DFT results

* TiAl6 (space group #12), (100) facet, 9.5 Å thick film: hybrid DFT (HSE06) (remark: doubtful: it includes the strain energy of another functional's geometry) surface energy 0.99 J/m²
* Hf4C2AsSe (space group #187), (11-20) facet, 8.5 Å thick film: DFT (r2SCAN) surface energy 2.19 J/m²
* YTaN2O (space group #62), (100) facet, 5.7 Å thick film: r2SCAN+D3(BJ)-ATM surface energy 1.71 J/m²
* ScBi3S6 (space group #11), (001) facet, 11.0 Å thick film: optPBE-vdW (remark: doubtful: it includes the strain energy of another functional's geometry) surface energy 0.38 J/m²
* BeHgZnTe3 (space group #44), (010) facet, 8.5 Å thick film: TPSS (remark: doubtful: it includes the strain energy of another functional's geometry) surface energy 0.18 J/m²
* Na3Bi (space group P-3c1), (0001) surface, 14.4 Å film: DFT (LDA) (remark: doubtful: it includes the strain energy of another functional's geometry) surface energy 0.32 J/m²
* ZrPtZnIn (space group #216), (110) facet, 9.3 Å thick film: hybrid DFT (HSE06) (remark: doubtful: it includes the strain energy of another functional's geometry) surface energy 1.04 J/m²
* Ca2Au2Cu (space group #71), (100) facet, 4.2 Å thick film: AM05 surface energy 1.18 J/m²
* TiAu2Zn2 (space group #63), (001) facet, 6.5 Å thick film: DFT (r2SCAN) surface energy 1.33 J/m²
* Fe2IrAl3 (space group #123), (110) facet, 4.1 Å thick film: MACE-MPA-0 (machine-learned potential) surface energy 1.72 J/m²
* B1 GaN, (110) facet, 10.5 Å thick film: PET-OMAD-S (machine-learned potential) surface energy 1.93 J/m²
* HfZr2NbN4 (space group R-3m), (11-20) surface, 4.8 Å film: DFT (r2SCAN) surface energy 2.78 J/m²
* α-Sr2VO4 (space group #139), (100) facet, 9.4 Å thick film: DFT-PBEsol surface energy 1.12 J/m²
* GaAl2P3 (space group P31m), (10-10) surface, 5.8 Å film: r2SCAN+D3(BJ)-ATM surface energy 1.05 J/m²
* SrAg4 (space group #139), (100) facet, 6.4 Å thick film: PET-OMAD-S (machine-learned potential) surface energy 0.79 J/m²
* SrPtCuAs2 (space group #129), (100) facet, 8.7 Å thick film: DFT (r2SCAN) surface energy 0.81 J/m²
* MgZrPd2 (space group Fm-3m), (110) surface, 9.2 Å film: mBEEF surface energy 1.34 J/m²
* Fe3Co2Ni7 (space group #5), (001) facet, 12.1 Å thick film: SevenNet-0 (machine-learned potential) surface energy 1.75 J/m²
* Hf5Mn4Ga (space group P4/mmm), (110) surface, 8.9 Å film: BLYP (remark: doubtful: it includes the strain energy of another functional's geometry) surface energy 1.63 J/m²
* BaRh2In (space group #166), (11-20) facet, 6.9 Å thick film: r2SCAN+SOC (remark: doubtful: it includes the strain energy of another functional's geometry) surface energy 1.00 J/m²
* Pd5Ag (space group #65), (010) facet, 5.9 Å thick film: r2SCAN+D3(BJ)-ATM+SOC (remark: doubtful: it includes the strain energy of another functional's geometry) surface energy 1.96 J/m²
* Sc2ZrAl5 (space group I4/mmm), (100) surface, 6.1 Å film: hybrid DFT (HSE06) (remark: doubtful: it includes the strain energy of another functional's geometry) surface energy 1.46 J/m²
* Ta2Ru (space group #139), (001) facet, 4.8 Å thick film: r2SCAN+SOC surface energy 3.72 J/m²
* Ba2Zr3O8 (space group #12), (110) facet, 5.7 Å thick film: MACE-MPA-0+D3(BJ) (machine-learned potential) surface energy 0.94 J/m²